Simulation summary

molecule of N2 occupying an interstice of an amorphous InGaZnO4 network quenched at 270 kelvin per picosecond, mean over sites beside voids by HSE06 (remark: a learned potential made the glass; not checked against measurements; a lower hop is often missed; one hop doesn't show how mobile it is) => lowest single-hop diffusion barrier for N2 (q = 0) 1.94 eV